Compound, Symmetry, Case, Functional, Remark, Vertical emission energy for radiative capture of a hole by the defect in charge state -2 [eV]
monoclinic HfO2, P21/c, "point defect B_i, total spin moment of 0 μB in the -1 charge state and 1 μB in the -2 charge state", HSE06, one charge is never the lowest (negative U); the host also self-traps holes; such energies were too low in their lab check, 3.61